Simulation summary

At the HSE level, CrPt$_5$ in Pm (+2.4% [010] uniaxial strain) shows a theoretical VBM–CBM gap of 0.00 eV.
At the HSE level, Sn2ZrS4Te2 in P-3m1 (-2.25% uniaxial strain along [11-20], other dimensions held) shows a theoretical VBM–CBM gap of 0.00 eV.
According to GGA-PBEsol, chalcopyrite LiAlTe$_2$ has a theoretical VBM–CBM gap of 2.24 eV.
According to GGA-PBEsol, Mg$_2$TiSiN$_4$ in Pmn2$_1$ ((001) biaxial strain, ε = +1.5%) has a theoretical VBM–CBM gap of 2.50 eV.